Computed values

- amorphous SiO2 with 4.1 OH per nm², F atom (bonded to Ti; accepting an H bond from O; one of 4 alike) of intact adsorbed TiF4, coverage 0.69 per nm²: PBEsol ΔSCF on r2SCAN+rVV10 geometries (remark: not checked against measurements; one small patch, and a learned potential made the glass; the surface is metastable, as it has a lower form) F 1s binding energy shift relative to F bonded to Ti in gas-phase TiF4 -2.34 eV